First-principles data

electron ionization of gaseous ZnCl<sub>2</sub>(PH<sub>3</sub>) with neutral loss of ZnCl<sub>2</sub> to leave PH<sub>3</sub>⁺ and 2 free electrons was studied in B2GP-PLYP-D3(BJ)//ωB97X-D3(BJ) (remark: not checked against measurements), where its thermochemical threshold energy at 0 K equals 10.13 eV.